Computed values

monoclinic NiMo3Al2B4 in Cm, monoclinic
functional: RPA@r2SCAN
ΔE_mix vs. Cmmm Ni2AlB2 and Cmmm Mo2AlB2: 67.07 meV per atom

monoclinic NiMoAlB2 in C2/m, monoclinic
functional: GGA-PBEsol
remark: doubtful: the cell and its end members may not have kept one structure
ΔE_mix vs. Cmmm Ni2AlB2 and Cmmm Mo2AlB2: 149.8 meV per atom